First-principles data

Task: estimate the DFT-PBEsol result for Sr3CaAs2H2 (Fmmm).
Answer: energy of mixing from Sr2AsH and Ca2AsH in the P4/mmm structure 13.34 meV/atom

Q: What does DFT-PBE give for ordered Sr$_{0.5}$Ca$_{1.5}$AsH (Fmmm, no. 69)?
A: The energy of mixing from Sr2AsH and Ca2AsH in the P4/mmm structure is 15.71 meV/atom.